{"formula": "amorphous SiO2 with a surface OH concentration of 4.1 per nm²", "case": "reaction OH* + MeSO3H → O3SMe* + H2O (surface group's replacement), 1.45 nm² surface cell", "xc": "rev-vdW-DF2//r2SCAN+rVV10", "remark": "not checked against measurements; one patch of a glass that a learned potential made", "activation barrier (from the adsorbed state) [eV]": 0.91, "transition-state energy (relative to the separated reactants) [eV]": -0.16, "reverse barrier (from the adsorbed products) [eV]": 0.73}
{"formula": "low-density amorphous structure of InGaZnO4 at 5.53 grams per cubic centimetre", "case": "O atom (bonded to 1 In, 1 Ga and 1 Zn; to 2 In, 1 Ga and 1 Zn without the defect; 3.93 Å from the defect) at interstitial H (charge +1; as a hydroxyl; nearest metals Zn at 2.4 Å, Zn at 2.5 Å, Zn at 2.7 Å, In at 3.1 Å and Ga at 3.4 Å)", "xc": "r²SCAN", "remark": "not checked against measurements; a learned potential made the glass; includes a lasting rearrangement of the glass; without the cell's charged background, about 0.2 eV higher per unit of positive charge; with the core hole its sign may differ", "initial-state O 1s binding-energy shift (relative to its element's mean in the defect-free film) [eV]": 0.00, "initial-state O 1s binding-energy shift (relative to the same atom without the defect) [eV]": 0.11}
{"formula": "Ge-S hydrolysis step in acidic wet etching of GeS2 (modeled by the GeH2(OH)-SGeH3 cluster) with aqueous H3O⁺", "case": "extra explicit H2O: 3, etchant: 1 mol/L, pathway: direct, no adduct", "xc": "ωB97M-V/SMD//B3LYP-D4", "remark": "this method missed its lab check; the change with temperature is unreliable; probably too high, as the hydronium must stay beside the bond", "Gibbs energy barrier at 80 °C (largest rise from the reactants or any minimum reached first) [kJ/mol]": 115.3, "log10 of the Eyring rate per bond in s⁻¹ (80 °C, 1 mol/L of etchant)": -4.2, "Gibbs energy barrier at 160 °C (largest rise from the reactants or any minimum reached first) [kJ/mol]": 130.6, "log10 of the Eyring rate per bond in s⁻¹ (160 °C, 1 mol/L of etchant)": -2.8}
{"formula": "OH-terminated amorphous Al2O3 (7.2 OH nm⁻²)", "case": "reaction C6H5S* + H2 → PhSH + H* at a full inhibitor layer of benzenethiol (bound by PhSH + OH* → C6H5S* + H2O; 2.7 per nm²), 1.11 nm² supercell", "xc": "r2SCAN+rVV10", "remark": "one patch of a glass that a learned potential made; the reference surface relaxed to a lower form; the slab has a lower form", "Bader charge of the reacting Al atom at the transition state [e]": 2.56, "Bader charge of the reacting S atom at the transition state [e]": -0.33}
{"formula": "pristine Ru(0001)", "case": "reacted SiH3(NMe2) (split into C2H6NSi (on Ru) and 3 × H (on Ru)), surface coverage 0.99 nm⁻²", "xc": "r2SCAN on r2SCAN+rVV10 geometries", "remark": "other products may be lower", "work function with the adsorbate [eV]": 4.13}
{"formula": "HfO2(001) (monoclinic, hydroxylated, bridging OH at 7.6 nm⁻²)", "case": "N atom (in C8H25HfN4; bonded to 2 C and Hf, and to Hf of the surface) of reacted Hf(NMe2)4 (turned into C8H25HfN4 (with H from the slab, on Hf and O)), surface coverage 0.95 nm⁻²", "xc": "PBEsol ΔSCF on r2SCAN+rVV10 geometries", "remark": "not checked against measurements; other products may be lower", "core-level N 1s binding-energy shift (relative to N bonded to 2 C and Hf in gaseous Hf(NMe2)4) [eV]": -0.12}
{"formula": "0.5 ML O(3-fold hollow)/Mo(110)-(2×1)", "case": "surface Mo atom (bonded to H, O and 10 Mo, and to Si of the adsorbate; 1.1 Å below the adsorbate-free surface's top heavy atom) beside reacted trisilylamine (split into H6NSi3 (on Mo and O) and 3 × H (on Mo)), surface coverage 0.89 nm⁻²", "xc": "RPBE ΔSCF on r2SCAN+rVV10 geometries", "remark": "its lab check passed, but had no case like this; other products may be lower", "core-level Mo 3d5/2 binding energy (from the Fermi level, calibrated to one measured line) [eV]": 227.93, "core-level Mo 3d5/2 binding-energy shift (relative to the substrate's own line) [eV]": 0.04}
{"formula": "clean Si0.5Ge0.5(001)-(2×1) surface of a layer commensurate with the silicon lattice (−2.0% in-plane strain)", "case": "reaction PH3(g) → PH2* + H* (dissociative adsorption) at the two atoms of one dimer (bare Si and bare Si), 2.36 nm² surface cell", "xc": "r2SCAN+rVV10", "remark": "one random arrangement of the alloy", "zero-point correction to the activation barrier (from the adsorbed state) [eV]": -0.09, "zero-point correction to the transition-state energy (relative to the separated reactants) [eV]": 0.00, "zero-point correction to the adsorption energy before reaction [eV]": 0.09, "zero-point correction to the reaction energy (from the separated reactants to the product) [eV]": 0.06}
{"formula": "clean Si(111)-2×2 with adatoms", "case": "reaction SiH2Cl2(g) → SiHCl2* + H* (dissociative adsorption; SiHCl2 goes to the Si adatom and H to the Si rest atom) at an adatom and the nearest rest atom (bare Si and bare Si), 1.54 nm² cell", "xc": "RPBE//r2SCAN+rVV10", "remark": "not checked against measurements", "adsorption energy before reaction (negative if bound) [eV]": 0.18, "reaction energy (from the separated reactants to the product) [eV]": -1.39}
{"formula": "amorphous In-Ga-Zn oxide (In:Ga:Zn = 2:1:1)", "case": "O atom (neighbours In at 2.07 Å (which has 5 O), In at 2.12 Å (6 O), In at 2.15 Å (6 O)), defect-free, quenched sample 1, 1 eV broadening, energy scale calibrated to ZnO's measured peak", "xc": "LAK with a full core hole on r2SCAN geometries", "remark": "such values missed their lab check; a learned potential made the glass", "peak energy of the O K-edge absorption (5th of 5 peaks) [eV]": 545.7}
{"formula": "the reaction CH3CN* → CH2CN* + H* on Co/Si-terminated CoSi(100)", "xc": "rev-vdW-DF2", "remark": "not checked against measurements", "reaction energy (each species adsorbed separately) [eV]": 0.49}
{"formula": "pristine Co(0001)", "case": "ordered monolayer of the phosphonic acid C11H25O3P (R-PO(OH)2 → RPO3H* + ½ H2, R = undecyl), 3.17 molecules/nm², 1 per cell", "xc": "r2SCAN+rVV10 on rev-vdW-DF2 geometries", "remark": "not checked against measurements; uncertain by about 0.2 μB", "change in the ferromagnetic slab's spin moment on coating [μB per molecule]": 0.4}
{"formula": "gas-phase reaction Ti(MeCp)Br3 → Ti(MeCp)Br2 + Br", "xc": "a collision-limit estimate on ωB97M-V//PBE0-D3(BJ)", "remark": "not checked against measurements; unsure, as CCSD(T) disagrees", "log10 of an upper bound on the high-pressure rate constant in s⁻¹ (200 °C)": -10.7, "log10 of an upper bound on the high-pressure rate constant in s⁻¹ (300 °C)": -5.8, "log10 of an upper bound on the high-pressure rate constant in s⁻¹ (400 °C)": -2.3}
{"formula": "the reaction CH2NCH* → CH2N* + CH* on Si-terminated TaSi2(10-12)", "xc": "RPBE//rev-vdW-DF2", "remark": "the surface itself rearranges; the barrier may be far too high, as the path may not begin at the reactant's lowest pose", "activation barrier from the adsorbed reactant [eV]": 1.05}
{"formula": "O vacancy in the vicinity of the a-Al2O3/a-ZrO2 interface", "case": "d = 0.1 Å from interface 1 into a-Al2O3, first shell 1 Al / 2 Zr, EF = EV (a-ZrO2), μ ref. O2 molecule", "xc": "r²SCAN", "remark": "one site in one model; not checked against measurements", "formation energy (charge -1) [eV]": 10.46, "formation energy (charge -2) [eV]": 14.71}
{"formula": "isolated system of one neutral boron atom and one neutral mercury atom", "case": "lowest electronic state found, relative to the separated-atom limit", "xc": "scalar-relativistic ωB97M-V", "remark": "not checked against measurements", "interaction energy (1.1 Å apart) [eV]": 32.12, "interaction energy (1.2 Å apart) [eV]": 20.57, "interaction energy (1.3 Å apart) [eV]": 13.16, "interaction energy (1.4 Å apart) [eV]": 8.346, "interaction energy (1.5 Å apart) [eV]": 5.198, "interaction energy (1.6 Å apart) [eV]": 3.148}
{"formula": "isolated system of one neutral niobium atom and one neutral barium atom", "case": "lowest electronic state found, relative to the separated-atom limit", "xc": "scalar-relativistic Hartree-Fock", "remark": "not checked against measurements", "interaction energy (2.4 Å apart) [eV]": 1.279, "interaction energy (2.6 Å apart) [eV]": 0.431}
{"formula": "a (100) superlattice of anatase TiO2 and ZrO2", "case": "2 and 1 cation planes in turn, stress-free, space group C2/m, the ideal anatase cell's axes", "xc": "DFT-LDA", "remark": "the same calculation in r2SCAN+rVV10 missed its lab check", "soft-mode frequency along a [cm-1]": 172, "soft-mode frequency along b [cm-1]": 212, "soft-mode frequency along c [cm-1]": 301, "soft-mode share of the ionic permittivity along a": 0.10, "soft-mode share of the ionic permittivity along b": 0.75, "soft-mode share of the ionic permittivity along c": 0.61}
{"formula": "intermediate in the aqueous cleavage of the Si-Ge bond of SiH2(GeH3)-GeH3 (a cluster model of SiGe) by water (helped by F⁻)", "case": "3 further explicit waters, etchant at 1 mol/L, direct path with no adduct; at this point: with the bond broken and a new group on the center", "xc": "ωB97M-V/SMD//B3LYP-D4", "intrinsic atomic orbital charge on the central Si [e]": 0.90, "intrinsic atomic orbital charge on the leaving Ge [e]": -0.39, "Si-O Wiberg bond order (new bond)": 0.75}
{"formula": "amorphous Si4O5N2", "case": "reaction Si-N + H2O → Si-OH + H-N of one molecule with one Si-N bond, at one 1.73 Å bond picked as typical, with the attacked Si bonded to 2 O and 2 N, and the leaving N to 3 Si at angles of 131° and 131° to the bond, in the product", "xc": "r2SCAN+rVV10", "remark": "a learned potential made the glass; the attacked bond doesn't fully break", "Bader charge of the attacked Si [e]": 3.22, "Bader charge of the leaving N [e]": -1.99, "Bader charge of the molecule's O [e]": -1.45, "Bader charge of the transferred H [e]": 0.45}
{"formula": "interstitial hydrogen near the interface between Si3N4 and Si(001)", "case": "8.5 Å into Si, measured from interface 1, 2 Si bonds (q = +1), 1 Si bonds (q = -1)", "xc": "HISS", "remark": "one site in one model; shallow levels aren't counted", "stable charge with the Fermi level at the VBM of Si [e]": 1, "stable charge with the Fermi level at the CBM of Si [e]": -1}
{"formula": "HfSiO4", "sg": "I41/amd", "case": "vacancy of Si, in its lowest form at each charge", "xc": "DD-r2SCAN", "remark": "not checked against measurements", "relaxation volume (charge -1, Fermi level at the valence band top) [Å³]": 3.7, "relaxation volume (charge -1, Fermi level at the conduction band bottom) [Å³]": -0.2}